Within rev-vdW-DF2, H_ad–Sn_W complex, free-standing 2H-phase WS2 single layer (remark: the same atoms are lower as another defect; not checked against measurements) is found to have a pair binding energy for neutral pair from neutral constituents (positive if bound) of 1.69 eV. Zr on Mo's site beside an adatom of H in free-standing monolayer 2H-MoSe2 was studied in rev-vdW-DF2 (remark: the same atoms are lower as another defect; not checked against measurements), where its pair binding energy for neutral pair from neutral constituents (positive if bound) equals 1.42 eV.